DFT results

formula & space group & method & result \\
\hline
TlPbTeCl & R3m & PBEsol & volume 33 Å³ per atom \\
MgZnCd2Te4 & Pm & r2SCAN+D4 & mean electronic relative permittivity 6.745; long-wavelength refractive index (mean over directions) 2.597 \\
ScC$_3$O$_6$H$_3$ & R3m & LDA & electron effective mass 1.19 electron masses \\
ordered Cs$_{0.25}$Rb$_{0.75}$Br$_{0.75}$I$_{0.25}$ & Amm2 & AM05 & formation energy -1.9 eV per atom \\